First-principles data

HSE06 predicts that an O vacancy holding one H in amorphous In-Si oxide (In:Si = 14:1) (remark: a learned potential made the glass; not checked against measurements; in r2SCAN it would probably ionise first at some sites) has a standard deviation over sites of the lowest single-hop barrier, charge +1, from H on metal to a hydroxyl of 0.23 eV and a site-to-site standard deviation of the lowest H hopping barrier, metal-to-metal hops, q = +1 of 0.28 eV.
r2SCAN gives diffusion of the pair of substitutional Cl and a vacancy on N sites along the (11-22) twin boundary in WC-type TaN (remark: not checked against measurements; not relaxed in its magnetic state) an excess migration barrier over bulk for the easiest direction of -0.99 eV and a migration barrier in the easiest direction minus the bulk's, plus the segregation energy of -6.19 eV.
HSE06 predicts that the Ge_Ga–Li_Ga complex in gallium(III) nitride (total magnetic moment 1 μB for q = 0 and 0 μB for q = -1) has a mass-weighted displacement ΔQ between charge states 0 and -1 of 1.83 amu^½ Å and a peak atomic displacement for the 0/-1 charge-state pair of 0.23 Å.
rev-vdW-DF2 gives the band of the Si-O stretch of OH bonded to Si (mixed with the Si-O stretch of O bonded to Hf and Si; the higher in wavenumber of 2 such; one mode per cell) at the reacting site after the step O-H* + O-HfBr3* → (O)2HfBr2* + HBr (earlier: HfBr4 binds at O-H and loses Br as HBr) on amorphous SiO2 surface model (OH coverage = 4.1 nm⁻²) (slab model with a cell area of 1.5 nm²) (remark: not checked against measurements; one small patch, and a learned potential made the glass; the product may have lower forms) an absolute IR intensity A per cell (E-field perpendicular to the surface) of 62 km/mol.
HSE06 ΔSCF on r2SCAN+rVV10 geometries predicts that a C atom (bonded to 3 H and C; one of 2 alike) of intact adsorbed ZnEt2 on hydroxylated wurtzite ZnO(0001) surface with 5.6 OH per nm² in bridge sites (θ = 0.92 nm⁻²) (remark: its lab check passed, but had no case like this; the slab has an unscreened polarization field; the slab's own field lowers the top's lines by roughly 0.2 eV against the substrate's; at best metastable, as a reacted form is lower; a bond of the surface opens) has a BE(C 1s) relative to E_vac of the surface prior to adsorption (single-line experimental calibration) of 288.25 eV.
DD-r2SCAN gives the Si_Hf–V_O complex in HZO [No. 7] (O site, 2 Hf + 1 Zr neighbours at a mean 2.11 Å, net moment 1 μB at charge -1 and 0 μB at charge -2) (remark: it has rearranged away from the named sites; a lower electronic state was found; such values missed their lab check) a vertical emission energy for radiative electron capture at charge state -1 of 0.10 eV and an E_abs for electron photoemission to the conduction band from q = -2 (vertical) of 2.07 eV.
rev-vdW-DF2 gives the decomposition of adsorbed Al(CH3CH(CH2)CH3)Cl2 to surface-bound Al(CH3CH(CH2)CH3)Cl and one Cl adatom on the Al-terminated (10-11) surface of Ni2Al3 (remark: this method puts whole depositions too far uphill) a surface reaction energy ΔE, each adsorbate in its own cell of 0.15 eV.
r2SCAN+rVV10//rev-vdW-DF2 predicts that the reaction SiH2Cl2* → SiH2Cl* + Cl* on Ni-terminated δ-Ni2Si(100) (axes b < a < c) precovered with 2.9 CH2CHCH2 per nm² (1.05 nm² cell) (remark: the same calculation in rev-vdW-DF2 missed its lab check on clean surfaces' barriers; the layer rearranges into a higher form than its reference, and a lower one may exist) has a transition-state energy relative to the adsorbed reactant of 1.06 eV, an Ea of the reverse step, with the products adsorbed apart as the reference of 1.26 eV, an apparent activation energy relative to the gas-phase reactant of -0.50 eV and a transition-state energy relative to that on the clean surface, both referenced to the gas phase of 0.99 eV.
RPBE//rev-vdW-DF2 gives TaF5 adsorbed on I-precovered (6.5 nm⁻²) Si-terminated TaSi2(10-12) (periodic surface cell of 1.53 square nanometres) (remark: the same calculation in rev-vdW-DF2 missed its lab check on clean surfaces; the surface itself rearranges; an adsorbed state may be short-lived; the search may have missed a lower arrangement of the layer; it binds differently on the clean surface) a weakening of adsorption relative to the clean surface (positive if weaker) of 0.08 eV.
LAK ΔSCF on r2SCAN geometries predicts that an added O atom (bonded to 6 Ti at 2.17 to 2.21 Å; 4.3 Å into the electrode from the electrode's outer plane) at O on N's site (4.3 Å into the electrode from the electrode's outer plane) in a stack of TiN(001)/a-Al2O3/TiN(001) MIM structure with 5.2 added oxygen atoms per nm² (remark: atoms' shifts narrowly missed their lab check; one small model of the interface; the stack has a lower, rebuilt form; the shift's zero is unsure by a few tenths of an eV; includes this model's interface dipole) has an O 1s core-level shift (CLS) referenced to the average binding energy 3 to 5.5 Å from the metal in amorphous Al2O3 with the defect absent of 0.78 eV.
PBEsol on rescaled r2SCAN geometries gives a freestanding 0.7 nm (001) film of diplatinum silicide [No. 139] (5-atomic-layer slab, Si termination on both surfaces, 300 K, current ∥ [110]) (remark: not checked against measurements) a ballistic conductance per unit width at E − EF = -0.2 eV of 4.96 G₀/nm, a ballistic conductance per unit width at E − EF = -0.1 eV of 6.41 G₀/nm, a ballistic conductance per unit width at E − EF = +0.1 eV of 6.10 G₀/nm and a ballistic conductance per unit width at E − EF = +0.2 eV of 6.09 G₀/nm.
r2SCAN gives an O atom (bonded to 1 Ga and 3 Zn; 3.45 Å from the defect) at interstitial H (charge -1; as a hydroxyl; nearest metals Zn at 2.6 Å, Zn at 2.7 Å, Zn at 2.9 Å, Ga at 3.0 Å and In at 3.2 Å) in In-Ga-Zn oxide (amorphous, 1:3:6 metal atomic ratio) (remark: such values missed their lab check; a learned potential made the glass; it may ionize in a larger cell; metals trap two of the electrons, and in HSE06 such forms are almost never as stable as charge +1) a ¹⁷O C_Q of -1.88 MHz and an electric field gradient asymmetry parameter of 0.57.
optB86b-vdW on r2SCAN geometries predicts that Bi_Mo in AlMo3 [No. 223] (element-rich limits at μi = μi(pure element) or where a vacancy formation energy reaches zero, other compounds neglected) (remark: not checked against measurements) has a Bi impurity formation energy in the Mo-rich limit, referenced to bulk Bi of 3.99 eV and a Bi impurity formation energy in the Al-rich limit, referenced to bulk Bi of 3.68 eV.
HSE06 on r2SCAN geometries predicts that As-doped GaN (P63mc, 2.78% of N sites substituted, 1.2×10²¹ cm⁻³) (periodic charge-neutral doping, pristine r2SCAN lattice constants, SOC not included) (remark: not checked against measurements) has an impurity potential seen by electrons 1.21 eV from EC at a crystal momentum transfer of 0.61 Å⁻¹ (rms matrix element × V_cell) of 35 eV Å³.
r2SCAN with HSE06 band edges gives interstitial B in monoclinic ZrO2 [P21/c] (in the growth that favours it most, with chemical potentials relative to the elements of -0.18 eV for B) (remark: a lower state may be missing; not checked against measurements) a formation energy (charge -2, Fermi level at VBM) of 13.40 eV and a formation energy (charge -3, Fermi level at VBM) of 17.96 eV.
PBEsol + defect scattering theory gives interstitial O next to a vacancy of Al in Al5Mo [R-3c] (vacancy on the 18e Al site) (remark: not checked against measurements) a direction-averaged residual resistivity per atomic percent in the dilute limit of 31.7 μΩ cm per at.%.